Q: What does HSE06 hybrid DFT give for BiScO4 (I-4m2)?
A: The volume is 14.5 Å³/atom.

Q: What does r2SCAN+U give for Mo4O11F (Pc)?
A: The volume is 13.5 Å³/atom.